r2SCAN+rVV10//rev-vdW-DF2 gives CH3O on Rh(111) + 2.5 Me-amd/nm² precoverage (1.57 nm² cell, Me-amd: N,N'-dimethylacetamidinate) (remark: the same calculation in rev-vdW-DF2 missed its lab check on clean surfaces; the slab's lower magnetic state isn't used; the clean surface's cell may differ in width) a ΔΔE_ads vs. clean surface (positive = weaker binding) of 0.09 eV.
RPBE//rev-vdW-DF2 gives CH2OH adsorbed on (CH3)3CN-precovered Mo(321) with 3.0 (CH3)3CN per nm² (1.67 nm² cell) (remark: the same calculation in rev-vdW-DF2 missed its lab check on clean surfaces; the layer has a lower arrangement that the search missed; the search may have missed a lower arrangement of the layer; the clean surface's cell may differ in width) a ΔΔE_ads vs. clean surface (positive = weaker binding) of 0.43 eV.
optB88-vdW//rev-vdW-DF2 predicts that Ir(C2H4)2Cp adsorbed on Ir(111) precovered with 3.7 NH per nm² (1.61 nm² cell) (remark: the same calculation in rev-vdW-DF2 missed its lab check on clean surfaces; the layer has a lower arrangement that the search missed; the search may have missed a lower arrangement of the layer; it binds differently on the clean surface) has a ΔΔE_ads vs. clean surface (positive = weaker binding) of 0.02 eV.
rev-vdW-DF2 gives adsorbed CH2OH on Ru(10-15) bearing 0.6 preadsorbed 4-isopropyltoluene (p-cymene) molecules per nm² (1.69 nm² cell, cymene: p-cymene) (remark: this method missed its lab check on clean surfaces; the search may have missed a lower arrangement of the layer; the clean surface's cell may differ in width) a ΔΔE_ads vs. clean surface (positive = weaker binding) of 0.00 eV.